Simulation summary

PBEsol run on GaZnRhIr (F-43m, cubic), (110) surface plane, film thickness 8.5 Å finished: surface energy = 2.0 J/m²
TM run on MnIrCoAl (F-43m), neutral Ir vacancy, 32-atom cell, from the pure elements (remark: doubtful: it includes the strain energy of another functional's geometry) finished: formation energy = 2.6 eV